formula, symmetry, experiment, method, bulk modulus [GPa]
rhombohedral Bi14Te13S8, R3, -, r²SCAN+rVV10, 31
tetragonal Hf3S2, I4/mmm, -, r²SCAN+D4, 103
orthorhombic PdNbSi, Pnma, -, LDA, 226
Sc3As2Se, P-3m1, -, r²SCAN+rVV10, 91
RbNaS, P4/nmm, -, r²SCAN, 25
tetragonal PbOsSc2, P4/mmm, -, r²SCAN, 87
orthorhombic IrLa3Ge2, Pnma, -, PBEsol, 62
orthorhombic RuMnAs2, Pmn21, -, r²SCAN, 118
Mg18Zn8WO27, R-3m, -, r²SCAN, 171
cubic Fe3Si, Fm-3m, -, r²SCAN, 175
orthorhombic TiPb15O17, Pmm2, -, r²SCAN, 31
tetragonal La5SrTe8, I-4, -, r²SCAN+rVV10, 52
rhombohedral Bi16Gd15LaO48, R3, -, r²SCAN, 73
orthorhombic NiMn2, Immm, -, r²SCAN, 113
orthorhombic TaUO5, P2221, -, r²SCAN, 187
trigonal La2PI2, P-3m1, -, r²SCAN+D4, 24
tetragonal Ga2Ag9Sr, I41/amd, -, r²SCAN, 80
orthorhombic Co7Ti2, Fmmm, -, r²SCAN, 179
orthorhombic V3NbTa4, Pmmm, -, r²SCAN, 166
hexagonal Co3ScSi2, P6/mmm, -, r²SCAN, 195
orthorhombic HfCs2O3, Cmcm, -, r²SCAN, 48
K2CuF4, Cmce, "K2CuF4 (tetragonal): bulk modulus 37.63 GPa (298 K, adiabatic, Hill average of measured single-crystal constants, Brillouin scattering)", r²SCAN+U+rVV10, 49
orthorhombic Zn2BaAs2, -, -, r²SCAN+rVV10, 62
ZrAg2Si2, I4/mmm, -, r²SCAN, 128